DFT results

| crystal | symmetry | method | result |
|---|---|---|---|
| CaGa2Te4 | I422 | r2SCAN+rVV10 shifted to the HSE06 gap | refractive index at long wavelengths 3.01; electronic permittivity 9.07; refractive index at 589 nm 3.66; birefringence at long wavelengths 0.356; birefringence at 589 nm 0.433; onset of direct absorption at 1 per μm 2.08 eV |
| PbB2S4 | Cccm | r2SCAN shifted to the HSE06 gap+SOC | refractive index at long wavelengths 2.65; electronic permittivity 7.02; refractive index at 589 nm 2.90; birefringence at long wavelengths 0.099; birefringence at 589 nm 0.182; onset of direct absorption at 1 per μm 2.79 eV |
| C16H14O4S | P-1 | r2SCAN+rVV10 shifted to the HSE06 gap | refractive index at long wavelengths 1.75; electronic permittivity 3.05; refractive index at 589 nm 1.79; birefringence at long wavelengths 0.279; birefringence at 589 nm 0.320; Abbe number 21 |
| orthorhombic GdAlO3 | - | r2SCAN shifted to the HSE06 gap | refractive index at long wavelengths 1.92; electronic permittivity 3.70; refractive index at 589 nm 1.94; birefringence at long wavelengths 0.023; birefringence at 589 nm 0.024; Abbe number 65 |
| CaSe2 | Pa-3 | r2SCAN+rVV10 shifted to the HSE06 gap | refractive index at long wavelengths 2.27; electronic permittivity 5.17; refractive index at 589 nm 2.41; Abbe number 11; onset of direct absorption at 1 per μm 3.16 eV; calculated onset above band gap 0.06 eV |
| Pd(NH3)2(NO2)2 | P-1, No. 2 | r2SCAN+rVV10 shifted to the HSE06 gap | refractive index at long wavelengths 1.81; electronic permittivity 3.29; refractive index at 589 nm 1.86; birefringence at long wavelengths 0.350; birefringence at 589 nm 0.398; Abbe number 21 |
| Co2Fe3W(PO4)6 | R3, No. 146 | r2SCAN+U shifted to the HSE06 gap | refractive index at long wavelengths 1.88; electronic permittivity 3.54; refractive index at 589 nm 2.01; birefringence at long wavelengths 0.024; birefringence at 589 nm 0.139; onset of direct absorption at 1 per μm 2.21 eV |
| Li2HgRhF8 | Cmmm, No. 65 | r2SCAN shifted to the HSE06 gap | refractive index at long wavelengths 1.70; electronic permittivity 2.90; refractive index at 589 nm 1.72; birefringence at long wavelengths 0.158; birefringence at 589 nm 0.383; onset of direct absorption at 1 per μm 2.03 eV |